GGA-PBEsol gives a P-for-Se substitution (P_Se) in NpOSe (space group P4/nmm, no. 129) (on 1 of 8 sublattice sites) a net spin moment of the cell of 23.05 μB and a largest spin moment on one atom of 2.670 μB.
PBEsol+U predicts that a Cd-for-Fe substitution (Cd_Fe) in LiLa2FeO6 (space group R-3, no. 148) (on 1 of 4 sublattice sites) (remark: not the ground state) has a net spin moment of the cell of 10 μB and a largest spin moment on one atom of 3.021 μB.
r2SCAN meta-GGA predicts that Pb substituting for Ta in monoclinic LaTaO4 (space group P21/c) (12.5% Pb) has a net spin moment of the cell of 1 μB and a largest spin moment on one atom of 0.439 μB.
revTPSS predicts that a neutral Sn-on-S antisite (next to 3 Pb and 2 Sn) in Pb3SnS4 (space group Amm2) (24-atom cell) (remark: doubtful: the moment doesn't fit the electron count, so bands are partly filled on this k-mesh) has a net spin moment of the cell of 1.284 μB and a largest spin moment on one atom of 0.281 μB.
HISS gives a neutral Ga-on-As antisite (Ga_As) (site 7 of 8) in GaAl3As4 (space group P3m1, no. 156) (supercell of 64 atoms) (remark: doubtful) a net spin moment of the cell of 0.500 μB and a largest spin moment on one atom of 0.098 μB.
AM05 predicts that a Zr-for-Mo substitution (Zr_Mo) in scheelite-type barium molybdate (space group I41/a, no. 88) (on 1 of 4 sublattice sites) has a net spin moment of the cell of 2 μB and a largest spin moment on one atom of 0.557 μB.
HSE06 hybrid DFT predicts that a Zn-for-In substitution (Zn_In) (6-fold site) in orthorhombic barium indate (on 1 of 8 sublattice sites) (remark: doubtful) has a net spin moment of the cell of 0.500 μB and a largest spin moment on one atom of 0.114 μB.
GGA-PBEsol gives a Ti-for-Mg substitution (Ti_Mg) in magnesium acetylide (MgC2) (space group P42/mnm, no. 136) (on 1 of 16 sublattice sites) a net spin moment of the cell of 1.926 μB and a largest spin moment on one atom of 0.957 μB.
GGA-PBEsol predicts that a N-for-O substitution (N_O) (next to 2 Cd, 1 Mg and 1 Zn) in MgCdZn2O4 (space group Pm, no. 6) (6.25% N doping) has a net spin moment of the cell of 0.999 μB and a largest spin moment on one atom of 0.418 μB.
HISS gives a Mg-for-Cr substitution (Mg_Cr) in cubic chromium nitride (on 1 of 16 sublattice sites) (remark: not the ground state; doubtful) a net spin moment of the cell of 44 μB.
AM05 gives a Te-for-Ru substitution (Te_Ru) in FeSi-type ruthenium monosilicide (space group P213, no. 198) (on 1 of 16 sublattice sites) (remark: doubtful) a net spin moment of the cell of 0.042 μB and a largest spin moment on one atom of 0.004 μB.
DFT-LDA predicts that Cu2As2ClF9 (space group P1, no. 1) (closely spaced dopants) (remark: not the ground state) has a net spin moment of the cell of 0.000 μB and a largest spin moment on one atom of 0.000 μB.
r2SCAN-L predicts that a neutral H interstitial in LiCaN (space group P42/mmc) (24-atom cell) (remark: doubtful) has a net spin moment of the cell of 0.111 μB and a largest spin moment on one atom of 0.003 μB.
BEEF-vdW gives Al substituting for Ge (site 2 of 2) in SnGe2SiSe8 (space group P2) (1 in 8) (remark: doubtful: the moment doesn't fit the electron count, so bands are partly filled on this k-mesh) a net spin moment of the cell of 0.764 μB and a largest spin moment on one atom of 0.061 μB.
r2SCAN meta-GGA predicts that a Sb-for-Cu substitution (Sb_Cu) in cuprite (cuprous oxide) (on 1 of 16 sublattice sites) (remark: doubtful) has a net spin moment of the cell of 1.905 μB.
LDA+U gives a Sn-for-Nb substitution (Sn_Nb) in cation-ordered rock-salt lithium orthoniobate (on 1 of 4 sublattice sites) a net spin moment of the cell of 1 μB and a largest spin moment on one atom of 0.188 μB.
DSH predicts that a neutral Al-site vacancy (V_Al) (site 1 of 5) in GaAl5P3As3 (space group Pmm2, no. 25) (supercell of 24 atoms) (remark: doubtful) has a net spin moment of the cell of 0.250 μB and a largest spin moment on one atom of 0.029 μB.
HLE17 gives Sn substituting for I (site 3 of 4) in BaPdI4O12 (space group P1) (25% Sn) a net spin moment of the cell of 1 μB and a largest spin moment on one atom of 0.370 μB.
PBEsol+SOC predicts that an Ag-for-Zn substitution (Ag_Zn) in ZnN6 (space group P1, no. 1) (on 1 of 4 sublattice sites) has a net spin moment of the cell of 0.997 μB, a largest spin moment on one atom of 0.292 μB and a largest orbital moment on one atom, in size of 0.051 μB.
r2SCAN+rVV10 gives a Hf-for-Nb substitution (Hf_Nb) in NbVO5 (space group Pmn21, no. 31) (25% Hf doping) a net spin moment of the cell of 1 μB and a largest spin moment on one atom of 0.767 μB.
MGGAC predicts that a Hg-for-Ag substitution (Hg_Ag) in AgVF6 (space group R-3, no. 148) (on 1 of 4 sublattice sites) has a net spin moment of the cell of 0.970 μB and a largest spin moment on one atom of 0.402 μB.
rVV10 gives a neutral I-site vacancy (V_I) (next to 1 Bi, 8 I, 4 O and 4 Y) in YBiO2I2 (space group P4mm, no. 99) (supercell of 24 atoms) (remark: doubtful: the moment doesn't fit the electron count, so bands are partly filled on this k-mesh) a net spin moment of the cell of 0.682 μB and a largest spin moment on one atom of 0.017 μB.
WC predicts that a Sc-for-Ca substitution (Sc_Ca) (8-fold site) in Ca3C3Cl2 (space group Cmcm, no. 63) (on 1 of 12 sublattice sites) has a net spin moment of the cell of 1 μB and a largest spin moment on one atom of 0.436 μB.
r2SCAN meta-GGA predicts that a Fe-for-Mg substitution (Fe_Mg) in MgCu2SiS4 (space group Pmn21, no. 31) (on 1 of 4 sublattice sites) has a net spin moment of the cell of 4 μB and a largest spin moment on one atom of 3.327 μB.